monoclinic ordered Sc0.125Al0.875N (space group Cm, no. 8), tungsten interstitial, alloy with ordered site occupancies by DD-RSH-CAM → distance from the W atom to its nearest neighbour, N (charge 0) 2.20 Å
wurtzite indium nitride, tungsten-on-indium substitution by DFT (r2SCAN) → distance from the W atom to its nearest neighbour, N (charge +3) 1.89 Å, displacement of the W atom from the lattice site (charge +3) 0.01 Å
monoclinic yttrium aluminum nitride YAl3N4 (space group Cm, no. 8), tungsten interstitial, alloy with ordered site occupancies by DD-RSH-CAM (remark: the guest may have taken a host atom's site; this charge state isn't settled) → distance from the W atom to its nearest neighbour, N (charge +6) 1.82 Å, distance from the W atom to its nearest neighbour, N (charge +5) 1.85 Å
monoclinic ordered Ga0.125Al0.875N (space group Cm, no. 8), tungsten-on-gallium substitution, alloy with ordered site occupancies by DD-RSH-CAM → distance from the W atom to its nearest neighbour, N (charge +3) 1.86 Å, displacement of the W atom from the lattice site (charge +3) 0.04 Å, distance from the W atom to its nearest neighbour, N (charge +2) 1.90 Å, displacement of the W atom from the lattice site (charge +2) 0.10 Å, distance from the W atom to its nearest neighbour, N (charge +1) 1.96 Å, displacement of the W atom from the lattice site (charge +1) 0.16 Å